| Crystal | Symmetry | System | Functional | Remark | Substitution energy [eV] |
|---|---|---|---|---|---|
| YFeIrSi2 | I-4m2 | cobalt substituting for iron (Co(Fe)), substituted fraction x = 1/5 | DFT-PBEsol | - | -0.3 |
| CaIrNiP2 | I-4m2 | arsenic substituting for phosphorus (As(P)), substituted fraction x = 1/10 | r2SCAN+rVV10+SOC | doubtful: it includes the strain energy of another functional's geometry | 0.6 |